HSE gives a neutral F interstitial in LaNiO6At [P312] (27-atom cell, from the pure elements) (remark: doubtful: it includes the strain energy of another functional's geometry) an E_f of -1.42 eV.
GGA-PBEsol predicts that a neutral Al antisite on the In site (AlIn) in ordered In₀.₂₅Ga₀.₅Al₀.₂₅As [Pmm2] (32-atom cell, chemical potentials of the pure elements) has an E_f of -0.54 eV.
r²SCAN predicts that a neutral Nb antisite on the Ta site (NbTa) in TaNbPd [P4/nmm] (24-atom cell, chemical potentials of the pure elements) has an E_f of 0.09 eV.
r2SCAN+rVV10 gives a neutral Co vacancy defect (VCo) in TiCo₂Cu [P4/mmm] (32-atom cell, chemical potentials of the pure elements) (remark: doubtful) an E_f of 1.70 eV.
GGA-PBEsol predicts that a neutral Sn antisite on the Zn site (SnZn) in ZnGa₂SnO₆ [P-3m1] (40-atom cell, chemical potentials of the pure elements) (remark: doubtful: two programs disagree under PBEsol) has an E_f of -0.54 eV.
HSE gives a neutral Si antisite on the Mg site (SiMg) in Mg₆SiO₈ [Fm-3m] (60-atom cell, chemical potentials of the pure elements) (remark: doubtful: it includes the strain energy of another functional's geometry) an E_f of 6.15 eV.
GGA-PBEsol gives a neutral Pt antisite on the B site (PtB) in ordered Sr₀.₅Ca₀.₅Pt₄B [P-31m] (36-atom cell, chemical potentials of the pure elements) an E_f of 3.62 eV.
rev-vdW-DF2 gives a neutral Mg vacancy defect (VMg) in spinel MgIn₂Se₄ (28-atom cell, chemical potentials of the pure elements) (remark: doubtful: it includes the strain energy of another functional's geometry) an E_f of 3.78 eV.
vdW-DF3-opt2 gives a neutral Pd vacancy (next to 1 Se and 5 Te) in Pd2Te3Se [P21] (24-atom cell, from the pure elements) (remark: doubtful: it includes the strain energy of another functional's geometry) an E_f of 0.94 eV.
SevenNet-0 (machine-learned potential) predicts that a neutral Zr antisite on the As site (ZrAs) (6-fold site) in ordered Zr₀.₅Ti₀.₅As [R3m] (28-atom cell, chemical potentials of the pure elements) has an E_f of 3.56 eV.
r2SCAN+SOC predicts that a neutral Cu antisite on the In site (CuIn) (12-fold site) in YCuIn₅ [P4/mmm] (28-atom cell, chemical potentials of the pure elements) (remark: doubtful) has an E_f of 0.58 eV.
BEEF-vdW predicts that a neutral Cu antisite on the Rh site (CuRh) in Rh₂CuAl [P4/mmm] (32-atom cell, chemical potentials of the pure elements) (remark: doubtful: it includes the strain energy of another functional's geometry) has an E_f of 0.36 eV.